Calculated properties

| Formula | Symmetry | Theory | ΔEf [eV per atom] |
|---|---|---|---|
| In₂Al₂AsP₃ | R3m, no. 160 | GGA-PBEsol | -0.34 |
| Sn₃NbGa₂N₂ | P3m1, no. 156 | r²SCAN | 0.10 |